DFT-PBEsol gives a (101) slab of Al2BaGe2 (I4/mmm) (4.0 Å thin film) an electronic density of states near the Fermi level (within about 0.2 eV) of 0.226 states/eV per atom.